Compound & Space group & Functional & Remark & Top optical phonon [cm⁻¹] \\
\hline
CuGdOSe & P4/nmm & DFT-r2SCAN & without LO-TO splitting & 504 \\
Al$_2$SnB$_2$O$_6$F$_2$ & I4$_1$/amd & DFT-r2SCAN & without LO-TO splitting & 1483 \\
Ba$_5$PN$_5$ & C2/m & DFT-r2SCAN & without LO-TO splitting & 800 \\
silicon monoselenide (SiSe) & C2 & r2SCAN+rVV10 & has imaginary modes; without LO-TO splitting & 518 \\
CoC6O2N6H8 & C2/m & r2SCAN+rVV10 & has imaginary modes; without LO-TO splitting & 3312 \\
Tl$_2$SiSe$_3$ & P$\bar{1}$ & r2SCAN+rVV10 & without LO-TO splitting & 456 \\
Na2Se2 & P63/mmc & r2SCAN+rVV10 & without LO-TO splitting & 252 \\
ScTiN2 & R-3m & DFT-r2SCAN & without LO-TO splitting & 638 \\